Computed values

beta-Ga2O3 (space group C2/m), Li on Ga's site next to interstitial Li, charge 0, spin 1/2, on the Ga site with 4 O at a mean 1.84 Å, about C1 symmetry, nucleus: Li with 3 O at 1.79 to 1.95 Å, 1 Li at 2.24 Å and 1 Ga at 2.49 Å, part of the defect, 3.14 Å from the atom with the most spin
functional: DD-PBE0 on HSE06 geometries
remark: a lower, rearranged state exists
⁷Li isotropic hyperfine coupling constant: -0.04 MHz
⁷Li dipolar hyperfine coupling T (A∥ = a_iso + 2T): 0.78 MHz
spin density integrated over the atom's Voronoi cell: 0.000 electrons

gallium nitride, substitutional Mn on the Ga site neighboring the Li interstitial, charge 0, spin 5/2, about Cs symmetry, nucleus: Li with 3 N at 1.94 to 1.99 Å, 1 Mn at 2.31 Å and 5 Ga at 2.33 to 2.45 Å, part of the defect, 2.31 Å from the atom with the most spin
functional: HSE06
⁷Li isotropic hyperfine coupling constant: 2.47 MHz
⁷Li dipolar hyperfine coupling T (A∥ = a_iso + 2T): 2.38 MHz
⁷Li quadrupolar coupling constant CQ: -0.14 MHz
spin density integrated over the atom's Voronoi cell: 0.037 electrons
spin-up minus spin-down s occupation in the atom's PAW sphere: 0.001 electrons
spin-up minus spin-down p occupation in the atom's PAW sphere: 0.003 electrons

α-quartz silica (space group No. 154), substitutional Al on the Si site neighboring the Li interstitial, charge +1, spin 1/2, about C1 symmetry, nucleus: Li with 4 O at 1.93 to 2.00 Å, 1 Al at 2.58 Å and 1 Si at 2.59 Å, part of the defect, 3.8 Å from the atom with the most spin
functional: r²SCAN on HSE06 geometries
remark: HSE06, which gave the structure, may spread the hole too far
⁷Li isotropic hyperfine coupling constant: -0.60 MHz
⁷Li dipolar hyperfine coupling T (A∥ = a_iso + 2T): 0.50 MHz
⁷Li quadrupolar coupling constant CQ: 0.10 MHz
spin density integrated over the atom's Voronoi cell: 0.000 electrons